Computed values

MgCd$_2$HgS$_4$ (No. 38) / r2SCAN (remark: without LO-TO splitting) / highest zone-center phonon frequency: 324 cm-1
K$_2$LaBiTe$_4$ (No. 10) / PBEsol (remark: without LO-TO splitting) / highest zone-center phonon frequency: 142 cm-1